[rev-vdW-DF2] CH2N adsorbate on the silicon-terminated (111) face of TiSi2 in the C54 structure: minimum adsorbate–surface C–Ti distance = 2.35 Å, minimum adsorbate–surface N–Si distance = 1.81 Å, minimum adsorbate–surface N–Ti distance = 2.17 Å, C–H bond length in the adsorbate = 1.09 Å, C–N bond length in the adsorbate = 1.39 Å
[r2SCAN+rVV10] HfCp(NMe2)3 adsorbed on bare TiN(111), ending in Ti, 0.68 intact molecules per nm² (remark: partly dissociated, with a bond stretched by over 18%; the slab's magnetism is unchecked; the slab's magnetism is probably much exaggerated; at best metastable, as a reacted form is lower in r2SCAN+rVV10): shortest C-Ti bond length between adsorbate and surface = 2.05 Å, shortest H-Ti bond length between adsorbate and surface = 1.96 Å, largest-magnitude change in Hf-C bond length on adsorption (signed) = 1.379 Å, largest Δr(C–C) upon adsorption = 0.127 Å, largest-magnitude change in C-H bond length on adsorption (signed) = 0.077 Å
[r2SCAN+rVV10] ZrCp(NMe2)3 adsorbed on bare Ti(0001), 0.84 intact molecules per nm² (remark: the slab's magnetism is unchecked; the slab's magnetism is probably much exaggerated; at best metastable, as a reacted form is lower in r2SCAN+rVV10): shortest C-Ti bond length between adsorbate and surface = 2.08 Å, largest Δr(C–C) upon adsorption = 0.135 Å, largest-magnitude change in Zr-C bond length on adsorption (signed) = 0.096 Å, largest-magnitude change in C-H bond length on adsorption (signed) = 0.027 Å
[rev-vdW-DF2] CHC* on Si/Ti-terminated Ti5Si3(0001) (remark: the program warned about an electronic state): minimum adsorbate–surface C–Ti distance = 1.96 Å, minimum adsorbate–surface C–Si distance = 1.97 Å, length of the C–C bond in the adsorbed state = 1.41 Å, C–H bond length in the adsorbate = 1.10 Å
[r2SCAN+rVV10] CF2 adsorption on fluorinated rutile-phase TiO2(110) (5.2 F_t and 5.2 F_br per nm²), 0.87 intact molecules per nm² (remark: the surface is metastable, as it has a lower form; at best metastable, as a reacted form is lower in r2SCAN+rVV10): shortest C-Ti bond length between adsorbate and surface = 2.22 Å, largest-magnitude change in C-F bond length on adsorption (signed) = -0.036 Å